Q: What does ωB97X-D3(BJ) give for gaseous AlH2(OiPr)⁻ (doublet, anion of: dihydrido(isopropoxo)aluminium)?
A: The center-to-ligand d_min(Al–H) is 1.631 Å, the longest center-to-ligand Al–H distance is 1.643 Å, the distance between the aluminum and oxygen atoms is 1.781 Å, the H-Al-H bond angle is 113 deg, the H-Al-O bond angle (min.) is 108 deg and the largest H–Al–O bond angle is 109 deg.